1. substitutional Cr on the Mo site in freestanding MoSi2N4 monolayer: dielectric-dependent range-separated hybrid r2SCAN (remark: such values missed their lab check) (0/+1) level relative to the valence band maximum 0.13 eV, (0/+1) level's depth below the conduction band minimum 2.72 eV, vacuum-referenced (+1/0) charge transition level -5.90 eV, (-1/0) level relative to the valence band maximum 2.34 eV, (-1/0) level's depth below the conduction band minimum 0.51 eV, vacuum-referenced (0/-1) charge transition level -3.69 eV
2. C adatom defect in free-standing monolayer MoTe2 (2H phase): r2SCAN+rVV10 + SOC (remark: the same atoms are lower as another defect; such values missed their lab check) (+1/+2) level relative to the valence band maximum -0.33 eV, (+1/+2) level's depth below the conduction band minimum 1.37 eV, vacuum-referenced (+2/+1) charge transition level -5.28 eV, (0/+1) level relative to the valence band maximum 0.29 eV, (0/+1) level's depth below the conduction band minimum 0.75 eV, vacuum-referenced (+1/0) charge transition level -4.65 eV
3. ferroelectric LiNbO3 (R3c), P on Li's site: DD-RSH-CAM (+2/+4) level relative to the valence band maximum 4.34 eV, (+2/+4) level's depth below the conduction band minimum 1.95 eV, (+1/+2) level relative to the valence band maximum 5.11 eV, (+1/+2) level's depth below the conduction band minimum 1.18 eV, (0/+1) level relative to the valence band maximum 5.96 eV, (0/+1) level's depth below the conduction band minimum 0.34 eV
4. monoclinic boron carbide (B4C) (Cm), Fe_i center: DD-RSH-CAM (remark: a lower state may be missing; less sure for a partly filled d or f shell; this method missed its lab check) (+1/+2) level relative to the valence band maximum 1.17 eV, (+1/+2) level's depth below the conduction band minimum 2.85 eV, (0/+1) level relative to the valence band maximum 2.64 eV, (0/+1) level's depth below the conduction band minimum 1.38 eV, (-1/0) level relative to the valence band maximum 3.53 eV, (-1/0) level's depth below the conduction band minimum 0.49 eV
5. monoclinic zirconia (P21/c), Rh_Zr center, total magnetization (μB): 1 for q = -2, 0 for q = -3: r²SCAN (remark: one charge is never the lowest (negative U); this method missed its lab check) (-3/-2) level relative to the valence band maximum 3.16 eV, (-3/-2) level's depth below the conduction band minimum 1.00 eV
6. interstitial Se inside the layer in free-standing monolayer WSSe (Janus 2H): rev-vdW-DF2 (remark: the same atoms are lower as another defect; such values missed their lab check) (+1/+2) level relative to the valence band maximum -0.33 eV, (+1/+2) level's depth below the conduction band minimum 2.08 eV, vacuum-referenced (+2/+1) charge transition level -5.97 eV, (0/+1) level relative to the valence band maximum 0.13 eV, (0/+1) level's depth below the conduction band minimum 1.61 eV, vacuum-referenced (+1/0) charge transition level -5.51 eV
7. NH on S's site in free-standing monolayer 1T-SnS2: HSE06 (remark: the defect holds the carrier little better than the perfect sheet does; such values missed their lab check) (0/+2) level relative to the valence band maximum 0.08 eV, (0/+2) level's depth below the conduction band minimum 2.45 eV, vacuum-referenced (+2/0) charge transition level -7.37 eV
8. C_S–V_S complex with the vacancy across the layer in free-standing monolayer 2H-MoS2: rev-vdW-DF2 (remark: such values missed their lab check) (0/+1) level relative to the valence band maximum -0.27 eV, (0/+1) level's depth below the conduction band minimum 2.00 eV, vacuum-referenced (+1/0) charge transition level -6.43 eV, (-1/0) level relative to the valence band maximum 1.57 eV, (-1/0) level's depth below the conduction band minimum 0.16 eV, vacuum-referenced (0/-1) charge transition level -4.59 eV